the D019 Mg0.25Cd0.75 (0001) surface (P63/mmc, no. 194) (film thickness 5.0 Å) was studied in PET-OMat-S (machine-learned potential), where its specific surface energy equals 0.38 J m⁻².
SnGe2Si7 (P1) was studied in HSE06, where its calculated band gap equals 0.80 eV.